Computed values

Task: estimate the scalar-relativistic r2SCAN result for the Se–Xe pair (neutral atoms, isolated) (lowest electronic state found, unrestricted calculation).
Answer: expectation value of S² (1.3 Å apart) 0.00, expectation value of S² (1.4 Å apart) 0.00, expectation value of S² (1.5 Å apart) 0.00, expectation value of S² (1.6 Å apart) 0.00, expectation value of S² (1.8 Å apart) 0.00 and expectation value of S² (2 Å apart) 0.00

Task: estimate the scalar-relativistic r2SCAN result for the Cd–Cs pair (neutral atoms, isolated) (lowest electronic state found, unrestricted calculation).
Answer: expectation value of S² (1.4 Å apart) 0.76, expectation value of S² (1.5 Å apart) 0.76, expectation value of S² (1.6 Å apart) 0.76, expectation value of S² (1.8 Å apart) 0.76, expectation value of S² (2 Å apart) 0.76 and expectation value of S² (2.2 Å apart) 0.76

Task: estimate the scalar-relativistic r2SCAN result for the Na–Te pair (neutral atoms, isolated) (lowest electronic state found, unrestricted calculation).
Answer: expectation value of S² (0.7 Å apart) 0.75, expectation value of S² (0.8 Å apart) 0.76, expectation value of S² (0.9 Å apart) 0.76, expectation value of S² (1 Å apart) 0.76, expectation value of S² (1.1 Å apart) 0.76 and expectation value of S² (1.2 Å apart) 0.76

Q: What does scalar-relativistic r2SCAN give for the H–Xe pair (neutral atoms, isolated) (lowest electronic state found, unrestricted calculation)?
A: The expectation value of S² (0.25 Å apart) is 0.75, the expectation value of S² (0.3 Å apart) is 0.75, the expectation value of S² (0.35 Å apart) is 0.75, the expectation value of S² (0.4 Å apart) is 0.75, the expectation value of S² (0.45 Å apart) is 0.75 and the expectation value of S² (0.5 Å apart) is 0.75.

Q: What does scalar-relativistic r2SCAN give for the Ne–Xe pair (neutral atoms, isolated) (lowest electronic state found, unrestricted calculation)?
A: The expectation value of S² (1.1 Å apart) is 0.00, the expectation value of S² (1.2 Å apart) is 0.00, the expectation value of S² (1.3 Å apart) is 0.00, the expectation value of S² (1.4 Å apart) is 0.00, the expectation value of S² (1.5 Å apart) is 0.00 and the expectation value of S² (1.6 Å apart) is 0.00.

Q: What does scalar-relativistic r2SCAN give for the P–Nb pair (neutral atoms, isolated) (lowest electronic state found, unrestricted calculation)?
A: The expectation value of S² (1.1 Å apart) is 2.00, the expectation value of S² (1.2 Å apart) is 1.01, the expectation value of S² (1.3 Å apart) is 6.01, the expectation value of S² (1.4 Å apart) is 6.01, the expectation value of S² (1.5 Å apart) is 2.01 and the expectation value of S² (1.6 Å apart) is 2.01.

Q: What does scalar-relativistic r2SCAN give for an isolated pair of neutral Xe and W atoms (lowest electronic state found, spin-unrestricted)?
A: The expectation value of S² (1.5 Å apart) is 6.02, the expectation value of S² (1.6 Å apart) is 6.03, the expectation value of S² (1.8 Å apart) is 6.04, the expectation value of S² (2 Å apart) is 6.04, the expectation value of S² (2.2 Å apart) is 12.01 and the expectation value of S² (2.4 Å apart) is 12.01.

Task: estimate the scalar-relativistic r2SCAN result for an isolated pair of neutral N and K atoms (lowest electronic state found, spin-unrestricted).
Answer: expectation value of S² (0.1 Å apart) 2.00, expectation value of S² (0.125 Å apart) 2.00, expectation value of S² (0.15 Å apart) 2.00, expectation value of S² (0.2 Å apart) 2.00, expectation value of S² (0.25 Å apart) 2.00 and expectation value of S² (0.3 Å apart) 2.00

Task: estimate the scalar-relativistic r2SCAN result for an isolated pair of neutral N and Pt atoms (lowest electronic state found, spin-unrestricted).
Answer: expectation value of S² (0.5 Å apart) 3.76, expectation value of S² (0.6 Å apart) 3.76, expectation value of S² (0.7 Å apart) 0.76, expectation value of S² (0.8 Å apart) 0.76, expectation value of S² (0.9 Å apart) 0.75 and expectation value of S² (1 Å apart) 0.75

Q: What does scalar-relativistic r2SCAN give for the Kr–Pb pair (neutral atoms, isolated) (lowest electronic state found, unrestricted calculation)?
A: The expectation value of S² (1.4 Å apart) is 2.01, the expectation value of S² (1.5 Å apart) is 2.01, the expectation value of S² (1.6 Å apart) is 2.01, the expectation value of S² (1.8 Å apart) is 2.01, the expectation value of S² (2 Å apart) is 2.01 and the expectation value of S² (2.2 Å apart) is 2.01.

Task: estimate the scalar-relativistic r2SCAN result for the Nb–Xe pair (neutral atoms, isolated) (lowest electronic state found, unrestricted calculation).
Answer: expectation value of S² (0.35 Å apart) 0.76, expectation value of S² (0.4 Å apart) 0.76, expectation value of S² (0.45 Å apart) 3.77, expectation value of S² (0.5 Å apart) 8.76, expectation value of S² (0.6 Å apart) 3.76 and expectation value of S² (0.7 Å apart) 0.77

Task: estimate the scalar-relativistic r2SCAN result for the Ne–Ti pair (neutral atoms, isolated) (lowest electronic state found, unrestricted calculation).
Answer: expectation value of S² (1.5 Å apart) 2.19, expectation value of S² (1.6 Å apart) 2.21, expectation value of S² (1.8 Å apart) 6.00, expectation value of S² (2 Å apart) 6.00, expectation value of S² (2.2 Å apart) 6.00 and expectation value of S² (2.4 Å apart) 6.00